First-principles data

| crystal | space group | system | functional | result |
|---|---|---|---|---|
| monoclinic RhZn2Ga(010) | P2_1/m, No. 11 | 6.2 Å slab | DFT-r2SCAN | electron work function 4.61 eV |
| zircon-type holmium(III) phosphate(110) | - | 9.8 Å slab | DFT-HSE06 | total magnetic moment per atom 0.67 μB per atom |